Calculated properties

Task: estimate the PBEsol+DMFT result for TiPtGe [Pnma, No. 62] (on the lattice of TiNiGe).
Answer: maximum dynamically screened moment of a d shell in the paramagnetic state 0.050 μB, highest instantaneous on-site magnetic moment of the d electrons 1.631 μB and mass enhancement factor 1.128

Task: estimate the PBEsol+DMFT result for Ba2SrMn2O8 [R-3m, No. 166] (+0.75% biaxial strain in the (0001) plane).
Answer: maximum dynamically screened moment of a d shell in the paramagnetic state 1.813 μB and highest instantaneous on-site magnetic moment of the d electrons 2.296 μB

Task: estimate the PBEsol+DMFT result for ThCr2Si2-type BaNi2As2.
Answer: maximum dynamically screened moment of a d shell in the paramagnetic state 0.075 μB, highest instantaneous on-site magnetic moment of the d electrons 1.006 μB and mass enhancement factor 1.254

Q: What does PBEsol+DMFT give for YCoAl5 [P4/mmm, No. 123] (+2% uniaxial strain along [100])?
A: The maximum dynamically screened moment of a d shell in the paramagnetic state is 0.000 μB, the highest instantaneous on-site magnetic moment of the d electrons is 1.324 μB and the mass enhancement factor is 1.094.

Q: What does PBEsol+DMFT give for IrRhZnAl [F-43m, No. 216] (-1.6% biaxial strain in the (110) plane)?
A: The maximum dynamically screened moment of a d shell in the paramagnetic state is 0.000 μB, the highest instantaneous on-site magnetic moment of the d electrons is 1.096 μB and the mass enhancement factor is 1.041.

Task: estimate the PBEsol+DMFT result for L21 TaRu2Al.
Answer: maximum dynamically screened moment of a d shell in the paramagnetic state 0.000 μB and highest instantaneous on-site magnetic moment of the d electrons 1.434 μB

Task: estimate the PBEsol+DMFT result for PdCdF6 [R-3].
Answer: maximum dynamically screened moment of a d shell in the paramagnetic state 0.014 μB and highest instantaneous on-site magnetic moment of the d electrons 1.008 μB

Task: estimate the PBEsol+DMFT result for Na2PdF3Br [Amm2].
Answer: maximum dynamically screened moment of a d shell in the paramagnetic state 0.025 μB and highest instantaneous on-site magnetic moment of the d electrons 0.803 μB

Task: estimate the PBEsol+DMFT result for TiNbCr4 [F-43m, No. 216].
Answer: maximum dynamically screened moment of a d shell in the paramagnetic state 0.171 μB, highest instantaneous on-site magnetic moment of the d electrons 1.995 μB and mass enhancement factor 1.238

Q: What does PBEsol+DMFT give for TiAgGa [Amm2, No. 38] (on the lattice of ScAgGa)?
A: The maximum dynamically screened moment of a d shell in the paramagnetic state is 0.522 μB, the highest instantaneous on-site magnetic moment of the d electrons is 1.756 μB and the mass enhancement factor is 1.462.

Task: estimate the PBEsol+DMFT result for CrRh2 [P63/mmc] (+2% biaxial strain in the (11-20) plane, other dimensions held).
Answer: maximum dynamically screened moment of a d shell in the paramagnetic state 0.394 μB, highest instantaneous on-site magnetic moment of the d electrons 2.146 μB and mass enhancement factor 1.312

Q: What does PBEsol+DMFT give for Ti3Zn2Al [Cmmm, No. 65]?
A: The maximum dynamically screened moment of a d shell in the paramagnetic state is 0.427 μB, the highest instantaneous on-site magnetic moment of the d electrons is 1.737 μB and the mass enhancement factor is 1.474.